Calculations on a neutral Ba-on-Si antisite in trigonal BaSi2 (P-3m1) (54-atom cell) with r2SCAN+rVV10 yield a mean density of states in a window of roughly ±0.4 eV centred on E_F of 0.330 states/eV per atom.